Crystal; Symmetry; Case; Method; Result
L12 ScAl3; Pm-3m; -; LDA; "average DOS within approximately ±0.2 eV of the Fermi level 0.328 states/eV per atom; mean magnitude of the group velocity on the Fermi surface 7.149 10⁵ m/s"
HfTaSe4; P2/m; sheet, 1 layer; rev-vdW-DF2; average DOS within approximately ±0.2 eV of the Fermi level 0.362 states/eV per atom
CoGa3 (100); P4_2/mnm, #136; t_film = 6.3 Å; LDA; average DOS within approximately ±0.2 eV of the Fermi level 0.810 states/eV per atom
ordered Hf0.5Zr0.5Se2 (11-20); R-3m, #166; t_film = 9.9 Å; r²SCAN; average DOS within approximately ±0.2 eV of the Fermi level 0.104 states/eV per atom